Formula, Symmetry, Method, ρ [g cm⁻³], Average distance from each atom to its closest neighbor [Å], Lattice parameter a [Å], Lattice constant b [Å], Unit-cell parameter c [Å], Br-site bond distance averaged over the first neighbor shell [Å]
CdAlBr5, Immm, DFT-HSE06, 4.197, 2.507, 4.979, 8.298, 10.32, 2.496